Simulation summary

When a surface Hf atom (bonded to 5 O, and to Cl of the adsorbate; 0.7 Å below the adsorbate-free surface's top heavy atom) beside the adsorbed product of the step SiCl3* → SiCl2* + Cl* (earlier: Si2Cl6 dissociates at its bond to SiCl3; SiCl3 = trichlorosilyl) on bare (-111) surface of monoclinic HfO2 (coverage 0.76 per nm²) is calculated with PBEsol ΔSCF on r2SCAN+rVV10 geometries (remark: its lab check passed, but had no case like this; its calibration, in a metal, may not carry over; the product may have lower forms; less sure for a transition metal in a compound), the Hf 4f7/2 BE (vs. E_vac of the adsorbate-free surface, one-point calibration to experiment) is 21.10 eV.